H|Ge3Si1|CH3 at +1% strain with 19×10¹² electrons per cm² / VASP (PBE, rigid bands) / Stark-effect gap shift ΔE_g: 54 meV / V_G: 2.44 V / capacitance-equivalent thickness (CET): 1.85 nm
F/Si3/CN slab doped with 20×10¹² holes/cm² at a strain of +2% / our DFT code (LDA, rigid bands) / Stark-effect gap shift ΔE_g: 12 meV / V_G: -3.89 V / capacitance-equivalent thickness (CET): 1.84 nm
H/Si2Ge1/H slab under 1.7% compressive strain at a sheet electron density of 1.5×10¹³ cm⁻² / our DFT code (LDA, rigid bands) / Stark-effect gap shift ΔE_g: -87 meV
F/Ge1Si1/H stack (1.2% tensile strain, 1.5E13 electrons/cm²) / DFT-r2SCAN / Stark-effect gap shift ΔE_g: 31 meV
H/Ge2/CH3 stack (−2.5% strain, 1.2E13 electrons/cm²) / our DFT code (LDA, rigid bands) / Stark-effect gap shift ΔE_g: -14 meV / V_G: 2.14 V / capacitance-equivalent thickness (CET): 2.07 nm
Br|Si3|Br with 12×10¹² electrons per cm² / VASP (PBE, rigid bands) / Stark-effect gap shift ΔE_g: -24 meV / capacitance-equivalent thickness (CET): 1.47 nm
H|Si3|H at −1% strain with 15×10¹² electrons per cm² / VASP (PBE, rigid bands) / Stark-effect gap shift ΔE_g: -14 meV / V_G: 2.17 V / capacitance-equivalent thickness (CET): 1.72 nm
CN|Ge1Si1|Cl at −3% strain with 8.3×10¹² electrons per cm² / our DFT code (LDA, rigid bands) / Stark-effect gap shift ΔE_g: 50 meV / capacitance-equivalent thickness (CET): 1.76 nm
NC|Si2|CH3 at +1.9% strain with 25×10¹² electrons per cm² / DFT-r2SCAN / Stark-effect gap shift ΔE_g: 12 meV / V_G: -0.844 V / capacitance-equivalent thickness (CET): 1.68 nm
H|Si2|Cl at +1% strain with 5×10¹² holes per cm² / our DFT code (LDA, charged gate) / Stark-effect gap shift ΔE_g: -29 meV / V_G: -0.753 V / capacitance-equivalent thickness (CET): 1.80 nm
H|Si1Ge2Si1|CH3 at +1.6% strain with 21×10¹² electrons per cm² / VASP (PBE, rigid bands) / Stark-effect gap shift ΔE_g: -22 meV / V_G: 2.70 V / capacitance-equivalent thickness (CET): 1.80 nm
H|Si2|Br at −2% strain with 5×10¹² holes per cm² / our DFT code (LDA, charged gate) / Stark-effect gap shift ΔE_g: -35 meV / V_G: -0.425 V / capacitance-equivalent thickness (CET): 1.80 nm